Computed values

SOGGA predicts that rhombohedral Na2PbHgCl6 (space group R3, no. 146) (+1.5% uniaxial deformation along [1-100]) has a calculated lowest direct bandgap of 2.622 eV.